| crystal | space group | method | formation energy [eV/atom] |
|---|---|---|---|
| Ba2GeN | Pnma | r2SCAN+rVV10 | -0.74 |
| Y5Rh2In4 | Pbam | DFT-r2SCAN | -0.79 |